Calculated properties

Within r2SCAN, orthorhombic Ga₃Ir₂Ba₃ [Cmcm] is found to have a volume of 27.0 Å³ per atom.
Within r2SCAN, cubic Al₂CoS₄ [Fd3̄m] is found to have a volume of 17.7 Å³ per atom.
orthorhombic Co₂MgLa₂ [Immm] was studied in r2SCAN, where its volume equals 22.9 Å³ per atom.
Within r2SCAN, orthorhombic PdNiLa [Immm] is found to have a volume of 20.9 Å³ per atom.
monoclinic C₈H₈Cl₂CuN₄O₈ [C2/c] was studied in r2SCAN+rVV10, where its volume equals 10.3 Å³ per atom.
cubic Tl₂NaAsF₆ [Fm3̄m] was studied in r2SCAN, where its volume equals 16.1 Å³ per atom.
monoclinic AcCeCs₂S₄ [P2/m] was studied in r2SCAN+rVV10, where its volume equals 33.1 Å³ per atom.
Within r2SCAN, monoclinic Mg₂BiLi₃O₆ [C2/m] is found to have a volume of 9.9 Å³ per atom.
Within r2SCAN, orthorhombic Ga₂Cu₅La [Immm] is found to have a volume of 16.1 Å³ per atom.
Within r2SCAN, orthorhombic AlTiB₄ [Immm] is found to have a volume of 8.5 Å³ per atom.
Within r2SCAN, tetragonal MgY₃La₄ [P4/mmm] is found to have a volume of 35.0 Å³ per atom.
Within r2SCAN, YMg2Cu9 [P63/mmc] is found to have a volume of 14.2 Å³ per atom.